Simulation summary

When KInTe2 in #140 is calculated with r2SCAN+rVV10, the area-weighted mean surface energy from the Wulff construction is 0.36 J/m², the percentage area of the main crystallographic form in the equilibrium habit is 40 %, the ECS flatness is 1, the elongation of the Wulff polyhedron is 1.74, the Wulff shape sphericity Ψ is 0.92 and the 5 nm particle formation energy is -0.784 eV per atom.

We ran r²SCAN on Mn6ZnGaN2 in P4/mmm and found that its formation energy is -0.4 eV per atom.

When the (0 1 0) surface of NiPt5 in #65 is calculated with r²SCAN, the surface formation energy is 1.9 J/m².

When ordered Cd0.75Zn0.25Se in #215 is calculated with G0W0 with spin-orbit coupling, the computed bandgap is 1.7 eV.

When Ag5Au2Al in #55 (element: Au) is calculated with r2SCAN, initial state alone, the mean initial-state Au 4f7/2 core-level binding energy is 84.44 eV and the largest initial-state Au 4f7/2 core-level shift between any two sites is 0.00 eV.

When Zr2SiAsTe2 in #115 is calculated with optB86b-vdW, the cell volume per atom is 23 Å^3/atom.

When Y4ScIn3(AsO4)8 in I-42m is calculated with B3LYP, the computed bandgap is 4.8 eV.

When TiBi in #129 is calculated with r2SCAN+rVV10, the computed bandgap is 0.0 eV.

When the (3 1 0) surface of ScTi2PtN in #140 is calculated with r²SCAN, the surface formation energy is 2.3 J/m².

We ran HSE on Mg2HgS3 in #36 and found that its computed smallest valence-to-conduction band separation at the same k-point is 3.03 eV and its computed E_gap with SO coupling is 3.01 eV.

We ran r²SCAN on NiSi3 in #11 and found that its formation energy is -0.1 eV per atom.

When the (1 0 0) surface of rock-salt LuS is calculated with r²SCAN, the surface formation energy is 0.7 J/m².